Computed values

Q: What does DFT-LDA give for HfPb4Ge5 [I-4] (remark: doubtful: it includes the strain energy of another functional's geometry)?
A: The formation energy is 0.35 eV per atom.

Q: What does rev-vdW-DF2 give for SnZnO2 [P4mm]?
A: The formation energy is -1.27 eV per atom.